Calculated properties

- unsupported (101) nanosheet comprising 8 cationic layers of orthorhombic Pca21-HfO2, polar axis along c, 1 HF adsorbed on each surface per 36 Å² cell: r²SCAN on r²SCAN+rVV10 geometries (remark: not checked against measurements) energy of the crystal that it was cut from relative to the bulk monoclinic (P21/c) phase 61.7 meV per cation
- unsupported (001) nanosheet comprising 6 cationic layers of orthorhombic Pca21-ZrO2, polar axis c, with 1 × (O²⁻ added on the positive face and O²⁻ taken off on the negative face) per 27 Å² cell, faces named by its polarization as cut: r²SCAN on r²SCAN+rVV10 geometries (remark: not checked against measurements) energy of the crystal that it was cut from relative to the bulk monoclinic (P21/c) phase 50.0 meV per cation